First-principles data

orthorhombic CaGeMnO4 (Pnma), at 600 K by r2SCAN+U -> median mean free path (MFP) of heat-conducting phonons 19 nm, median vg of heat-carrying phonons 3.1 km s⁻¹, τ_median of heat-conducting phonons 5.3 ps
tetragonal Se2Sr (I4/mcm), at 300 K by r2SCAN+rVV10 -> 50% quantile of the κL-weighted phonon frequency distribution for a 100 nm grain size 70 cm⁻¹, 90% quantile of the κL-weighted phonon frequency distribution for a 100 nm grain size 122 cm⁻¹